Calculated properties

We ran r2SCAN+rVV10 on a loss peak (mostly the symmetric C-H stretch of CH3 bonded to C) in the infrared difference spectrum (after less before, reacting groups only, field normal to the surface, 20 cm-1 line width) of the step O-H* + (O)2Hf(NEtMe)2* → (O)3Hf(NEtMe)* + HNEtMe (earlier: Hf(NEtMe)4 binds at O-H and loses NEtMe as HNEtMe, then the grafted group loses NEtMe as HNEtMe to another O-H) on amorphous SiO2 with 4.1 OH per nm² (1.5 nm² cell) (remark: not checked against measurements; one small patch, and a learned potential made the glass; the product may have lower forms) and found that its infrared intensity lost (per cell, as that of one line of the same height) is 13 km/mol. We ran r2SCAN+rVV10 on a loss peak (mostly the umbrella of CH3 bonded to three Ru) in the infrared difference spectrum (after less before, reacting groups only, field normal to the surface, 20 cm-1 line width) of the step AlMe2* → AlMe* + Me* (earlier: AlMe3 monomer dissociates at its bond to Me) on bare Ru(0001) (1.0 nm² cell) (remark: not checked against measurements; one Me had left the Al atom beforehand, which the equation doesn't show; other bonds also changed, which the equation doesn't show; the product may have lower forms) and found that its infrared intensity lost (per cell, as that of one line of the same height) is 6.8 km/mol. We ran r2SCAN+rVV10 on a loss peak (mostly the Si-H stretch of SiH bonded to three Si) in the infrared difference spectrum (after less before, reacting groups only, field normal to the surface, 20 cm-1 line width) of the step Si-H* + Hf(MeCp)2Me(OMe) → Si-Hf(MeCp)2(OMe)* + CH4 on 2×1-reconstructed (100) face of silicon with one hydrogen atom chemisorbed on every dimer atom (computational cell 1.2 nm² in area) (remark: not checked against measurements; the product may have lower forms) and found that its infrared intensity lost (per cell, as that of one line of the same height) is 85 km/mol.